Formula; Symmetry; Case; Theory; Remark; Result
ordered Cd0.5Zn0.5Te; P3m1; -; revPBE; -; electron effective mass 0.07 m_e
NbCu5; R-3c; -; MACE-MPA-0 (machine-learned potential); -; volume 13 Å³/atom
ScAlO3; Cm; -; DFT (r2SCAN); -; formation energy -3.5 eV/atom
Bi2Sb2Se3Te3; Cm; -2% uniaxial deformation along [010]; PBE+D3(BJ); -; "longest distance from Se to its first shell of neighbours 2.895 Å; mean transverse strain 0.676 %"
ordered Ge1.5Si1.5N4; P-6; (0001) biaxial strain, ε = +1.5%; GLLB-SC; doubtful; hole mass (harmonic mean over directions) 3.599 m_e
La2MnPtO6; P2_1/c; -; PBE+U; -; magnetic moment 0.0 μB/atom
KTlAl2Cl8; Cmmm; -; RPBE; -; volume 29 Å³/atom
Sn4Ge3C; P-43m; -; LAK; -; density of states within about 0.2 eV of the Fermi level 0.059 states/eV per atom